Computed values

isolated AlN(0001) slab of 10 cation planes built from the P6_3mc wurtzite phase, 2×2 cell, with 1 × (N³⁻ added on the positive face and N³⁻ taken off on the negative face) per 33 Å² cell
functional: r²SCAN+rVV10
remark: not checked against measurements
mean bond length of N bound to 3 cations (at the polarization's positive face): 1.91 Å
mean Bader charge of N bound to 3 cations (at the polarization's positive face): -2.11 e
mean bond length of N bound to 4 cations (at the polarization's positive face): 1.91 Å
mean Bader charge of N bound to 4 cations (at the polarization's positive face): -2.40 e

a free-standing (0001) film of 6 cation layers cut from wurtzite (P63mc) GaN, 2×2 cell, with 3 × (F⁻ added on the positive face and H⁺ added on the negative face) per 35 Å² cell
functional: r²SCAN+rVV10
remark: not checked against measurements
mean bond length of N bound to 3 cations (at the polarization's negative face): 1.88 Å
mean Bader charge of N bound to 3 cations (at the polarization's negative face): -1.60 e
mean bond length of NH bound to 3 cations (at the polarization's negative face): 1.96 Å
mean Bader charge of NH bound to 3 cations (at the polarization's negative face): -1.10 e